Calculations on the recoil ejection of F from the surface of H/Si(100)-(2×1) (1 H per dimer atom) + HF (2.5 nm⁻²) (1.18 nm² slab at 0 K, outermost F launched along the outward normal, 1 bond to substrate Si) with r2SCAN molecular dynamics (remark: not checked against measurements; may be off, as the trajectory didn't conserve energy well) yield an outward E_kin of F₃Si after escape (estimate for 5.077 eV recoil) of 0.12 eV.